DFT results

orthorhombic ZnTbCsSe₃ [Cmcm, orthorhombic], at 300 K / r2SCAN+rVV10 / median group speed of heat-carrying modes in the direction of best heat conduction 1.3 km s⁻¹ / median heat-carrier lifetime in the most thermally conductive direction 10 ps
Li3FeN2 [Ibam], at 300 K / r²SCAN / median group velocity of heat-carrying phonons along the direction of lowest thermal conductivity 4.5 km s⁻¹ / median relaxation time τ of the heat carriers in the most thermally resistive direction 8.0 ps
BiCuS2 [Pnma], at 300 K / r2SCAN+rVV10 / median group speed of heat-carrying modes in the direction of best heat conduction 1.3 km s⁻¹ / median heat-carrier lifetime in the most thermally conductive direction 31 ps
orthorhombic rubidium disulfide [Immm, orthorhombic], at 300 K / r2SCAN+rVV10 / median group velocity of heat-carrying phonons along the direction of lowest thermal conductivity 1.2 km s⁻¹ / median relaxation time τ of the heat carriers in the most thermally resistive direction 15 ps